Simulation summary

formula & space group & case & theory & remark & result & lab value \\
\hline
cubic HfSc$_{3}$N$_{4}$ & Pm$\bar{3}$m & - & DFT (r2SCAN) & - & density of states within about 0.4 eV of the Fermi level 0.145 states/eV per atom & - \\
monoclinic AlBN$_{2}$ (010) & Cm & film 6.7 angstroms in thickness & DFT (PBEsol) & - & electron affinity 2.83 eV & - \\
rhombohedral GeSi$_{13}$ & R3m & Si-site Al (AlSi) (site 5 of 13), substituted fraction x = 1/39 & DFT (PBE) & - & lattice constant a 3.896 Å; lattice constant c 66.64 Å; mean distance from the doped site to its 4 nearest neighbours 2.445 Å; change in volume per atom 0.619 % & - \\
zincblende CdTe & F$\bar{4}$3m & - & PBE+D3(BJ) & - & bulk modulus 39 GPa & bulk modulus 44.5 GPa (zincblende) \\
MoTeSe & - & sheet & HSE06@PBE & - & electron affinity 3.55 eV & - \\
MgZn2O3 & P3m1 & neutral Mg vacancy, under +0.75% of biaxial strain in the (0001) plane ({111} on the underlying cubic axes), 24-atom cell & DFT (PBE) & - & mean outward shift of the defect site's first shell of neighbours 0.233 Å; largest shift of a host atom 0.247 Å & - \\
rhombohedral NiRu (11$\bar{2}$0) & R$\bar{3}$m & film 7.9 angstroms in thickness & DFT (PBE) & - & density of states within about 0.2 eV of the Fermi level 1.872 states/eV per atom & - \\
hexagonal Na$_{2}$LiSbO$_{4}$ (11$\bar{2}$0) & P$\bar{6}$m2 & film 9.0 angstroms in thickness & MACE-MPA-0 (machine-learned potential) & - & surface energy 0.31 J/m² & - \\
NbReSi & P-62m & (10-10) surface, 6.0 Å film & AM05 & - & work function 4.19 eV & - \\
orthorhombic HFeSe$_{2}$ (100) & Pnma & film 6.0 angstroms in thickness & DFT (PBEsol) & doubtful & surface energy 0.51 J/m² & - \\
orthorhombic GeAsSe & Pnna & 2D form, 3-layer & DFT (LDA) & - & ionization potential 5.74 eV & - \\
InGaAlAs3 & P63mc & (10-10) surface, 10.6 Å film & HSE06@PBE & - & calculated smallest direct gap 1.465 eV & - \\
rhombohedral CoSi$_{2}$ & R$\bar{3}$m & Co-site Pd (PdCo), doped at 1 in 8, biaxially strained by -1% in the (111) plane & DFT (PBEsol) & - & substitution energy 0.89 eV & - \\
tetragonal PtCuAl$_{4}$ & I422 & - & PET-MAD-S 1.6 (machine-learned potential) & - & volume 15.3 Å³ per atom & - \\
hexagonal WN (11$\bar{2}$0) & P$\bar{6}$m2 & film 14.2 angstroms in thickness & DFT (PBEsol) & - & work function 4.55 eV & WN (phase not stated): work function 5 eV (capacitor top electrode material) \\
cubic MoC & F$\bar{4}$3m & - & DFT (PBE) & - & density of states within about 0.4 eV of the Fermi level 0.688 states/eV per atom & - \\